| crystal | space group | system | method | interatomic separation r(Cl-C) for the 2 C atoms closest to Cl [Å] | radial force constant kr between Cl and each of its 2 nearest C neighbours [eV/Å²] | 3rd to 4th shortest Cl–C interatomic distance [Å] | k_stretch(Cl–C) for the 3rd–4th nearest C [eV/Å²] |
|---|---|---|---|---|---|---|---|
| C | Fd-3m | interstitial Cl, charge +1 | DFT-r2SCAN | 1.51 | 54.0 | 1.89 | 14.3 |